bare Ta(110), ordered monolayer of the phosphonic acid C6H6F9O3P (R-PO(OH)2 → RPO3H* + ½ H2, R = 1H,1H,2H,2H-perfluorohexyl), 3.26 molecules per nm², 1 per cell / rev-vdW-DF2 (remark: this kind of calculation missed its lab check; such tilts were far too large) / chain tilt angle from the surface normal 37 degrees
Al(111) (clean surface), ordered monolayer of the carboxylic acid C11H5F17O2 (R-COOH → RCOO* + ½ H2, R = 1H,1H,2H,2H-perfluorodecyl), surface density 2.42 molecules per nm², 1 in each cell / rev-vdW-DF2 (remark: this kind of calculation missed its lab check; such tilts were far too large) / chain tilt angle from the surface normal 54 degrees